DFT results

Q: What does HSE06+D3 give for Y2CI2 in R-3m, #166?
A: The net spin moment is 0.00 μB/atom.

Task: estimate the DFT-r2SCAN result for Ag8Al7MoF32 in P-1 (remark: the magnetic order is undecided).
Answer: net spin moment 0.06 μB/atom